Calculated properties

r²SCAN on r²SCAN+rVV10 geometries run on adsorbate-free β-Si3N4(0001), reacted SiH2I2 (split into H2ISi (on N and Si) and I (on Si)), adsorbate coverage of 0.67 per nm² (remark: the surface is metastable, as it has a lower form; other products may be lower) finished: shift of the vacuum level by the adsorbate (relative to the adsorbate-free surface) = -0.45 eV
r²SCAN on r²SCAN+rVV10 geometries run on bare monoclinic HfO2(-111), adsorbed product of the step Ta(NMe2)5 → Ta(NMe2)4* + NMe2*, coverage 0.76 per nm² (remark: the product may have lower forms) finished: shift of the vacuum level by the adsorbate (relative to the adsorbate-free surface) = -1.21 eV
r²SCAN on r²SCAN+rVV10 geometries run on OH-terminated anatase TiO2(001) (4.7 terminal OH nm⁻²), adsorbed product of the step OH* + AcOH → OAc* + H2O, adsorbate coverage of 0.78 per nm² (remark: the real surface's full reconstruction is left out; the product may have lower forms) finished: shift of the vacuum level by the adsorbate (relative to the adsorbate-free surface) = -0.13 eV
r²SCAN on r²SCAN+rVV10 geometries run on α-cristobalite SiO2(101) with 4.9 Q³ silanols/nm², adsorbed product of the step O-Ti(C5H5)(NMe2)2* + O3 → O-Ti(NMe2)2(C5H5O3)* (earlier: TiCp(NMe2)3 binds at O-H and loses NMe2 as HNMe2), adsorbate coverage of 0.61 per nm² (remark: the product may have lower forms) finished: shift of the vacuum level by the adsorbate (relative to the adsorbate-free surface) = -0.58 eV